{"formula": "a free-standing (011) film of 8 cation layers cut from monoclinic (P21/c) HfO2", "case": "with 1 × (O replaced by NH) on each face per 37 Å² cell", "xc": "r²SCAN on r²SCAN+rVV10 geometries", "remark": "not checked against measurements; sensitive to the arrangement of H", "abs. face-to-face vacuum-level offset [eV]": 0.01}
{"formula": "freestanding (-111)-oriented monoclinic Hf0.5Zr0.5O2 (P21/c) thin film with a thickness of 5 cation layers", "case": "alternating planes of hafnium and zirconium, uptake of 4 HF per 44 Å² cell on each face", "xc": "LDA on r²SCAN+rVV10 geometries", "remark": "not checked against measurements; sensitive to the arrangement of H", "abs. face-to-face vacuum-level offset [eV]": 0.11}
{"formula": "freestanding (100)-oriented monoclinic ZrO2 (P21/c) thin film with a thickness of 6 cation layers", "case": "after adsorption of 2 HF per 28 Å² on each of the two surfaces", "xc": "PBEsol on r²SCAN+rVV10 geometries", "remark": "not checked against measurements; sensitive to the arrangement of H", "abs. face-to-face vacuum-level offset [eV]": 0.00}